First-principles data

We ran r2SCAN with HSE06 band edges on the point defect Al$_{\mathrm{Zn}}$ in columbite-type zinc metavanadate (remark: further charges may be stable) and found that its trap level E$_t$ − E$_v$ (+1/0) is 2.97 eV and its trap depth E$_c$ − E$_t$ (+1/0) is 0.53 eV. We ran HSE06 on the point defect v$_{\mathrm{In}}$ in AlInSb$_2$ (space group No. 115) (remark: further charges may be stable) and found that its trap level E$_t$ − E$_v$ (+1/-1) is 0.24 eV, its trap depth E$_c$ − E$_t$ (+1/-1) is 1.02 eV, its trap level E$_t$ − E$_v$ (-1/-2) is 0.53 eV, its trap depth E$_c$ − E$_t$ (-1/-2) is 0.73 eV, its trap level E$_t$ − E$_v$ (-2/-3) is 0.86 eV and its trap depth E$_c$ − E$_t$ (-2/-3) is 0.40 eV. We ran r2SCAN on the (F$_{\mathrm{O}}$ + Sc$_{\mathrm{Hf}}$) complex in HfZrO$_4$ (HZO) (space group No. 7) (modeled as an ordered alloy) and found that its trap level E$_t$ − E$_v$ (+1/0) is -0.12 eV, its trap level E$_t$ − E$_v$ (0/-1) is 4.76 eV and its trap level E$_t$ − E$_v$ (-1/-2) is 4.53 eV. When N on S's site in Mg2ZnSeS2 (space group Cmc21) is calculated with HSE06, the trap level E$_t$ − E$_v$ (+3/0) is 0.38 eV, the trap depth E$_c$ − E$_t$ (+3/0) is 3.43 eV, the trap level E$_t$ − E$_v$ (0/-1) is 0.71 eV and the trap depth E$_c$ − E$_t$ (0/-1) is 3.10 eV. We ran r2SCAN+rVV10 with HSE06 band edges on the point defect Sb$_{\mathrm{Se}}$ in ScSbSe$_3$ (space group No. 11) (2e site (0.4, 0.25, 0.16)) and found that its trap level E$_t$ − E$_v$ (0/-1) is 0.03 eV and its trap depth E$_c$ − E$_t$ (0/-1) is 1.10 eV. When the (C$_{\mathrm{Al}}$ + Ga$_{\mathrm{Al}}$) complex in α-aluminum oxide is calculated with HSE06, the trap level E$_t$ − E$_v$ (+3/+2) is 0.24 eV, the trap depth E$_c$ − E$_t$ (+3/+2) is 7.86 eV, the trap level E$_t$ − E$_v$ (+2/+1) is 0.65 eV and the trap depth E$_c$ − E$_t$ (+2/+1) is 7.45 eV. We ran HSE06 on the point defect H$_{\mathrm{i}}$ in P$_2$Te$_2$O$_9$ (space group No. 9) and found that its trap level E$_t$ − E$_v$ (+1/-1) is 3.72 eV and its trap depth E$_c$ − E$_t$ (+1/-1) is 1.35 eV. We ran HSE06 on the point defect H$_{\mathrm{i}}$ in ZnTe (zinc telluride) and found that its trap level E$_t$ − E$_v$ (+1/-1) is 1.14 eV and its trap depth E$_c$ − E$_t$ (+1/-1) is 1.10 eV.